ωB97X-D3(BJ) run on gaseous SeS⁻, doublet, anion of: selenium monosulfide finished: Se-S distance = 2.124 Å
ωB97X-D3(BJ) run on gaseous Se(SH)⁺, triplet, cation of: (sulfanyl)selenium (remark: a ground state's spin is unsure) finished: Se-S distance = 2.093 Å
ωB97X-D3(BJ) run on gaseous Se(SMe)2⁺, doublet, cation of: bis(methanethiolato)selenium finished: Se-S distance (center to ligand) = 2.133 Å, S-Se-S angle = 97 degrees